## Bi₃Mg₂Sb₃O₁₄ [R3̄m, No. 166]
r2SCAN shifted to the HSE06 gap + spin-orbit coupling results
refractive index at 589 nm (across c): 2.27
refractive index at 589 nm (along c): 2.25